Calculated properties

* α-cristobalite SiO2(101) surface with 2.4 OSi(CH3)3 and 2.4 OH groups per nm², C atom (in a molecule with no bond to the surface; bonded to 2 H, N and C) of intact adsorbed BuNH2, coverage 0.61 × 10¹⁴ cm⁻²: HSE06 ΔSCF on r2SCAN+rVV10 geometries (remark: not checked against measurements; one of several forms of this termination) core-level C 1s binding-energy shift (relative to C bonded to 2 H, N and C in gaseous BuNH2) -0.74 eV
* MoCl4 adsorbed on Si-terminated Mo3Si(110) precovered with 3.7 N(CH3)2 per nm², 1.35 nm² cell: r2SCAN+rVV10//rev-vdW-DF2 (remark: the same calculation in rev-vdW-DF2 missed its lab check on clean surfaces; the layer rearranges into a higher form than its reference, and a lower one may exist; the search may have missed a lower arrangement of the layer) adsorption energy (negative if bound) -2.86 eV
* shorted MIM capacitor with a wurtzite Al0.67Sc0.33N(0001) dielectric and Pt(111) electrodes, 8 cation planes thick, ordered alloy with zigzag chains of the rarer cation, fcc Pt strained to fit the film, abrupt single-domain model, polarized from bottom to top, with one added N atom in the top electrode, one per 55 Å², neutral cell, planes counted from the interface that the polarization points away from: r2SCAN+rVV10 (remark: not checked against measurements) defect-induced band shift relative to the Fermi level in cation plane 7 -0.21 eV, defect-induced band shift relative to the Fermi level in cation plane 8 -0.15 eV
* reactant complex of the gas-phase oxidative addition MoHCp(CO)2 + H2O → MoH2Cp(OH)(CO)2, S = 0: PBE0-D3(BJ)//ωB97X-D3(BJ) (remark: not checked against measurements) enthalpy at 298 K relative to the separated reactants -80.2 kJ/mol
* lone N ad-atom on Os(0001): r2SCAN+rVV10 distance to the nearest Os atom (at the easiest hop's saddle) 1.88 Å, height above the clean surface's outermost atom (at the easiest hop's saddle) 1.27 Å, Bader charge (at the easiest hop's saddle) -0.93 e, magnitude of its Hirshfeld spin moment (at the easiest hop's saddle) 0.00 μB
* gas-phase Y(OAc)3 fragmentation yielding Y(OAc)2 and OAc: B2GP-PLYP-D3(BJ)//ωB97X-D3(BJ) (remark: not checked against measurements) bond dissociation energy at 0 K 6.19 eV
* H_i in a-In-Sn-Zn-O (In:Sn:Zn = 4:1:1), Fermi energy at E_C, chemical potential set by ½H2: DD-PBE0 (remark: a learned potential made the glass; not checked against measurements) standard deviation over samples of the formation energy at the most stable site (charge +1) 0.13 eV, standard deviation over samples of the formation energy at the most stable site (charge -1, counting only the hydride at -1) 0.19 eV
* pristine Al(111), band of the rock of CH3 bonded to N (mixed with the motion of the slab's own bonds; Al-N stretch of N bonded to Al and two C; the 4th highest in wavenumber of 4 such; one mode per cell) at the reacting site after the step SiMe3(NMe2) → SiMe3* + NMe2*, cell area 1.1 nm²: DFT (PBEsol) (remark: not checked against measurements; the product may have lower forms) infrared intensity (per cell, field normal to the surface) 0.5 km/mol
* O vacancy with added F near the interface of Hf0.5Zr0.5O2/SiO2 on Si(001), first SiO2/Hf0.5Zr0.5O2 interface (no. 2), 0.1 Å into the amorphous Hf0.5Zr0.5O2: hybrid DFT (HSE06) (remark: one site in one model; not checked against measurements) binding energy (positive if bound) relative to a free F atom (Fermi level at the CBM of Si) 5.22 eV
* bixbyite Y2O3(111) with 0.5 O nm⁻² substituted by S, starting from the clean surface, reaction O(surface) + H2S(g) → S(surface) + H2O(g), 1.94 nm² surface cell: HSE06//r2SCAN+rVV10 (remark: not checked against measurements) mean reaction energy (from zero up to this coverage) -0.41 eV
* alpha-Al2O3 (R-3c), N on O's site next to interstitial Cu, charge -1, spin 1/2, about C1 symmetry, nucleus: O with 4 Al at 1.85 to 2.00 Å, 1.9 Å from the atom with the most spin: hybrid DFT (HSE06) (remark: this charge is never the stable one) net p spin on the atom (in its PAW sphere) 0.009 electrons
* reaction AlI3* → AlI2* + I* on Al-terminated θ-CuAl2(001) precovered with 3.8 (Cp) per nm², surface cell area 1.83 nm²: r2SCAN+rVV10//rev-vdW-DF2 (remark: the same calculation in rev-vdW-DF2 missed its lab check on clean surfaces' barriers; the surface itself rearranges; the search may have missed a lower arrangement of the layer; no saddle, and the path may rise further) energy of the proposed path's top above the adsorbed reactant 1.96 eV
* InGaZnO4 (amorphous), In atom (with a share of the trapped electrons; neighbours O at 2.07, 2.20, 2.24 and 2.31 Å; H at 2.30 Å; nearest metal In at 2.80 Å; 1.95 Å from the defect) at an O vacancy with one H 2.3 Å away (charge -1; as H on metal; the missing O was bonded to 3 In and 1 Ga; the metals nearest to the vacant site are In at 1.9 Å, In at 1.9 Å, Ga at 2.1 Å, In at 2.6 Å and Ga at 3.6 Å): LAK on r2SCAN geometries (remark: such values missed their lab check, which had only other elements; a learned potential made the glass; it may ionize in a larger cell; metals trap two of the electrons, and in HSE06 such forms are almost never as stable as charge +1) quadrupole coupling C_Q of ¹¹⁵In -291 MHz, field-gradient asymmetry η 0.24
* amorphous In-Zn mixed oxide with a molar In-to-Zn ratio of 5:1, In atom (bonded to 5 O; 3.69 Å from the defect) at interstitial H (charge -1; as H on metal; nearest metals In at 1.8 Å, In at 1.9 Å, In at 3.0 Å, In at 3.5 Å and Zn at 3.6 Å): DFT (r2SCAN) (remark: not checked against measurements; a learned potential made the glass; usually not the lowest form at this charge; without the cell's charged background, about 0.2 eV higher per unit of positive charge; with the core hole its sign may differ) initial-state In 1s binding-energy shift (relative to its element's mean in the defect-free film) -0.33 eV, initial-state In 1s binding-energy shift (relative to the same atom without the defect) -0.21 eV
* amorphous In-Zn mixed oxide with a molar In-to-Zn ratio of 1:5, O atom (bonded to 4 Zn at 1.95 to 2.07 Å), defect-free quenched configuration #6: HSE06 on r2SCAN geometries (remark: such values missed their lab check; a learned potential made the glass) quadrupole coupling C_Q of ¹⁷O -4.39 MHz
* initial complex formed between CoH(PF3)3 and CH3CH2I in the gas phase before the oxidative-addition step that yields CoH(C2H5)I(PF3)3, S = 0: PW6B95-D3(BJ)//ωB97X-D3(BJ) (remark: not checked against measurements) enthalpy at 298 K relative to the separated reactants -101.6 kJ/mol
* isolated Mg adatom on clean anatase TiO2(101): HSE06//r2SCAN+rVV10 (remark: the same calculation in r2SCAN+rVV10 missed its lab check on barriers; the adatom is metastable, as it's lower once it enters or rearranges the surface; it may sink or react before it hops; it lies within the top layers, so is no ordinary adatom; the program warned about an electronic state; assumes that the spin changes freely along the path) hopping diffusion barrier in the easiest direction 1.516 eV, hopping diffusion barrier in the second easiest direction 2.269 eV
* a regular O atom (as a self-trapping site) near the interface of SiO2 on the polar faces of 4H-SiC, 0.9 Å into the amorphous SiO2 from interface 1, the Si face, (0001), of 4H-SiC against SiO2, at a site bonded to 2 Si, Fermi level at the VBM of 4H-SiC: DFT (r2SCAN) (remark: one site in one model; not checked against measurements) formation energy from the neutral site as built (charge 0) 0.00 eV
* aqueous oxidation of the Si-H bond of Si-H on the dimer of a nine-atom cage cut from Si(100) and capped with H (a cluster model of silicon) by H2O2 with F⁻, 3 extra waters included explicitly, relative to the preassociated etchant at 1 M, multistep oxidation path: PBE0-D3(BJ)/SMD//B3LYP-D4 (remark: this method missed its lab check) Gibbs energy barrier at 25 °C (largest rise from the reactants or any minimum reached first) 113.1 kJ/mol, log10 of the Eyring rate per bond in s⁻¹ (25 °C, 1 mol/L of preassociated etchant) -7.0
* amorphous In-Ga oxide (In:Ga = 1:2), O atom (neighbours Ga at 1.86 Å (which has 5 O), Ga at 1.90 Å (5 O), In at 2.09 Å (5 O)), defect-free, quenched sample 8: LAK ΔSCF on r2SCAN geometries (remark: not checked against measurements; a learned potential made the glass) core-level O 1s binding-energy shift (relative to its element's mean in the defect-free film) -0.49 eV
* cubic diamond (carbon), Ge-H pair (Ge_C–H_i), charge +1, C1 symmetry, atom: the defect's H, with 2 C as neighbours: DFT (r2SCAN) single-atom (Einstein) wavenumber (stiffest axis, with all other atoms held) 3104 cm-1, single-atom (Einstein) wavenumber (middle axis, with all other atoms held) 1340 cm-1, single-atom (Einstein) wavenumber (softest axis, with all other atoms held) 520 cm-1
* RhSi (Pnma), dissolved Hf, rich limits set by the pure elements or spontaneous vacancies, ignoring other compounds: RPBE on r2SCAN geometries (remark: the same calculation in r2SCAN missed its lab check; may not be converged with the cell's size; this route is in doubt) equilibrium activation energy of diffusion by Rh vacancies, from its most stable site (Rh-rich) 6.78 eV, equilibrium activation energy of diffusion by Rh vacancies, from its most stable site (Si-rich) 3.39 eV
* tungsten disilicide (#139), interstitial Fe diffusion: PBEsol on r2SCAN geometries (remark: not checked against measurements; may not be converged with the cell's size; a lower path may be missing) solution energy at the highest saddle (against bulk Fe) 6.19 eV
* the gas-phase dissociative ionization e⁻ + Hf(OMe)4(SMe2) → Hf(OMe)4 + Me2S⁺ + 2 e⁻: PBE0-D3(BJ)//ωB97X-D3(BJ) (remark: not checked against measurements) thermochemical threshold energy at 0 K 8.84 eV
* zero-bias MIM junction of FE Hf0.5Zr0.5O2(001) (Pca2_1) with W(110) on both sides, 8 cation planes thick, ordered alloy, bcc W strained to fit the film, abrupt single-domain model, polarization relative to cubic fluorite, Ta replacing the metal in the top electrode's first plane, P pointing toward the top interface: PBEsol on r2SCAN+rVV10 geometries (remark: not checked against measurements) shift of the top interface's electron barrier from the unmodified interface's -0.55 eV
* hydroxylated monoclinic ZrO2(-111), with 4.5 bridging OH per nm², C atom (bonded to 3 H and C) of intact adsorbed MeCHO, coverage 0.75 per nm²: HSE06 ΔSCF on r2SCAN+rVV10 geometries (remark: its lab check passed, but had no case like this; a bond of the surface opens) core-level C 1s binding energy (from the vacuum level of the adsorbate-free surface, calibrated to one measured line) 289.93 eV
* wurtzite AlN (P63mc), Li on Al's site next to a vacancy of N, charge -2, spin 1/2, about Cs symmetry, nucleus: N with 4 Al at 1.88 to 1.90 Å, 1.9 Å from the atom with the most spin: hybrid DFT (HSE06) principal ¹⁴N hyperfine value (smallest in size) 15.9 MHz, principal ¹⁴N hyperfine value (middle in size) 16.1 MHz, principal ¹⁴N hyperfine value (largest in size) 20.5 MHz, core-polarization part of the isotropic ¹⁴N hyperfine coupling -1.06 MHz
* amorphous Ga-Zn mixed oxide with a molar Ga-to-Zn ratio of 2:1, O atom (bonded to 3 Ga; 3.93 Å from the defect) at an O vacancy (charge +2; the missing O was bonded to 2 Ga and 1 Zn; nearest metals Zn at 1.9 Å, Ga at 1.9 Å, Ga at 3.0 Å, Zn at 3.3 Å and Ga at 3.5 Å): LAK on r2SCAN geometries (remark: such values missed their lab check; a learned potential made the glass) quadrupole coupling C_Q of ¹⁷O 4.65 MHz
* unmodified NiAl (110) surface, ordered monolayer of the sulfonic acid C12H26O3S (R-SO3H → RSO3* + ½ H2, R = dodecyl), molecules packed at 4.33 per nm², 1 to a cell: optB88-vdW on rev-vdW-DF2 geometries (remark: not checked against measurements; noisy by about 0.05 eV) work function of the uncoated surface 4.92 eV
* H2O2-mediated cleavage of the Ti–N bond in aqueous solution (O–O bond preserved, oxidised titanium nitride surface modelled as a TiF3-NH2 cluster), plus 3 explicit H2O, etchant conc. 1 M, route beginning with attachment of the incoming group to the metal: r2SCAN-D4/SMD//B3LYP-D4 (remark: this method missed its lab check; includes the metal's uptake of water; the metal may hold too few waters) Gibbs energy of the reactant complex relative to the separated reactants (25 °C) -107.4 kJ/mol, Gibbs energy of the first intermediate relative to the separated reactants (with the bond whole and a new group other than water on the metal, 25 °C) -100.9 kJ/mol, Gibbs energy of the second transition state relative to the separated reactants (3 H transfers, 25 °C) -94.1 kJ/mol, Gibbs energy of the second intermediate relative to the separated reactants (with the bond whole and a new group other than water on the metal, 25 °C) -133.0 kJ/mol, Gibbs energy of the third transition state relative to the separated reactants (Ti-N breaks and H transfer, 25 °C) -91.9 kJ/mol, Gibbs energy of the product complex relative to the separated reactants (25 °C) -157.4 kJ/mol
* [VO(C2H5O7P2)(OH)(H2O)2]²⁻ dianion in the aqueous phase, distorted octahedral, doublet, ligand bound by 2 phosphoryl O, protonated at alcohol O and phosphoryl O; ligand, in any protonation state: 1-hydroxyethane-1,1-diphosphonate: B3LYP-D4/C-PCM with no outer waters highest harmonic wavenumber 3823 cm-1
* a bilayer of HfSSe (Se-Hf-S from the bottom) on HfSSe (S-Hf-Se from the bottom) midway between AbC AbC and AbC BcA stacking, sites lettered from the bottom, anions in capitals: rev-vdW-DF2 (remark: not checked against measurements; sensitive to the choice of valence shells) energy relative to AbC AbC stacking 29.59 meV per unit cell, interlayer spacing between the facing atomic planes 3.207 Å